Simulation summary

KTl3Se2 (space group C2/m) was studied in r2SCAN with independent particles and HSE06's gap, where absorption reaches 1 per μm (remark: by direct transitions alone, 0.83 eV above the indirect gap), where its photon energy at which absorption reaches 1 per μm equals 1.61 eV.

MgSO3 (magnesium sulphite) (space group Pnma) was studied in Boltzmann equation in r2SCAN, where its share of the lattice thermal conductivity that is tunnelling between modes at 300 K by the Boltzmann equation in r2SCAN equals 5.77 %, its ratio of the best direction's lattice thermal conductivity to the worst's at 300 K by the Boltzmann equation in r2SCAN equals 1.31, its lattice thermal conductivity in its worst direction at 300 K by the Boltzmann equation in r2SCAN equals 6.35 W/(m K), its mean width of the phonons, as a share of their frequency, at 300 K by the Boltzmann equation in r2SCAN equals 1.71 % and its mean lattice thermal conductivity in r2SCAN at 300 K equals 7.24 W/(m K).

SnMgP2(110) (space group I-42d) was studied in r2SCAN, where its surface energy equals 0.80 J/m2.

KBe2(BO3)F2 (potassium beryllium fluoroborate) (space group R32) was studied in r2SCAN+rVV10, where its shear modulus equals 42 GPa and its Young's modulus equals 101 GPa.

Within r2SCAN+rVV10, the (331) surface of Mg2Si (space group Fm-3m) is found to have a surface energy of 0.95 J/m2.

TeSe(110) (space group P1) was studied in r2SCAN+rVV10, where its surface energy equals 0.24 J/m2.

Sb2Te3 (antimony tritelluride) (space group Pnma) was studied in r2SCAN+rVV10, where its net magnetic moment equals 0.00 μB/atom.

Within G0W0 from r2SCAN (with r2SCAN's spin-orbit coupling added), orthorhombic distrontium silicide is found to have a calculated least direct gap by G0W0 with spin-orbit coupling of 0.94 eV and a calculated excess of the least direct gap over the band gap by G0W0 with spin-orbit coupling of 0.00 eV.

Within PBEsol, from the optical spectrum, SmKB12 (space group Fm-3m) (wavelength: 633, thickness: 10) is found to have a plasma energy of the free electrons of 2.22 eV.

Within r2SCAN+U, FeGd3O6 (space group Cmc21) is found to have a volume of 13.9 Å³/atom.

Within r2SCAN, Zn2HgMgS4 (space group I-4) is found to have a shear modulus of 25 GPa and a Young's modulus of 67 GPa.

CuV2O6 (space group P-1) was studied in HSE06 (remark: without scattering by spins), where its lattice thermal conductivity along a at 300 K by the Boltzmann equation in HSE06 equals 5.70 W/(m K), its lattice thermal conductivity along b at 300 K by the Boltzmann equation in HSE06 equals 4.11 W/(m K), its lattice thermal conductivity along c at 300 K by the Boltzmann equation in HSE06 equals 3.64 W/(m K), its mean lattice thermal conductivity with one isotope of each element at 300 K by the Boltzmann equation in HSE06 equals 4.27 W/(m K) and its lattice thermal conductivity in its best direction at 300 K by the Boltzmann equation in HSE06 equals 5.99 W/(m K).